Calculated properties

HISS run on Ga DB (N_3 back-bonds) with added Br, SiO2 on polar GaN, near-interface, d = 0.7 Å into GaN, interface 1: Ga-polar GaN(0001)/SiO2 (remark: one site in one model; one charge is only metastable; a lower structure may be missing; the passivant doesn't stay bonded at the defect; the defect moves or rebonds away from this site; the same calculation in HSE06 missed its lab check) finished: transition level above valence band of GaN (0/-1) = 4.12 eV
HISS run on a Ga dangling bond (backed by three N) with added H near the interface of Si3N4 on GaN(1-100), 0.6 Å into the GaN from interface 1 (remark: one site in one model; a metastable level in HSE06; a lower structure may be missing; the carrier is trapped on other atoms nearby; the same calculation in HSE06 missed its lab check) finished: transition level above valence band of GaN (+1/0) = 1.36 eV